| Formula | Space group | Method | Remark | Mixing energy relative to SrMg<sub>2</sub>Bi<sub>2</sub> and SrMg<sub>2</sub>Sb<sub>2</sub> in the I4/mmm structure [meV per atom] |
|---|---|---|---|---|
| SrMg<sub>2</sub>BiSb | #63 | PBEsol+D3(BJ) | doubtful: the cell and its end members may not have kept one structure | 1.065 |